r2SCAN predicts that AgCdAlTe3 (010) (space group Cm) (6.6 Å thick layer) has an E_vac − E_CBM of 4.1 eV.

HISS predicts that ordered Cd0.5Hg0.5S (100) (space group P-4m2) (6.2 Å thick layer) has an E_vac − E_CBM of 4.1 eV.

HSE06+D3 predicts that an atomically thin sheet of calcium iodide (space group R-3m) (thickness 1 layer) has an E_vac − E_CBM of 2.4 eV.

HSEsol gives an atomically thin sheet of matlockite-type PbFI (2 ML) an E_vac − E_CBM of 4.2 eV.

HSE06 predicts that an atomically thin sheet of UWO4F4 has an E_vac − E_CBM of 7.2 eV.

r2SCAN predicts that AgCuHgSiS4 (100) (space group I-4) (8.3 Å thick layer) has an E_vac − E_CBM of 5.7 eV.

HISS predicts that BiAs3Se6 (010) (space group P2_1/m) (7.7 Å thick layer) has an E_vac − E_CBM of 4.6 eV.

rev-vdW-DF2 predicts that an atomically thin sheet of TlCdF2Br (space group P4mm) (thickness 1 layer) (remark: doubtful) has an E_vac − E_CBM of 2.2 eV.

PBEsol gives strontium metavanadate (010) (space group C2/m) (5.4 Å thick layer) an E_vac − E_CBM of 4.3 eV.

r2SCAN predicts that K2CuVSe4 (100) (space group Fddd) (5.5 Å thick layer) has an E_vac − E_CBM of 3.7 eV.

HISS predicts that an atomically thin sheet of Mo2SSe2Te (remark: doubtful) has an E_vac − E_CBM of 3.6 eV.

PBEsol predicts that cadmium(II) sulfide (11-20) (space group R3m) (8.2 Å thick layer) has an E_vac − E_CBM of 4.3 eV. In the lab, CdS (P63mc) shows an electron affinity of 4.5 eV (approximate value).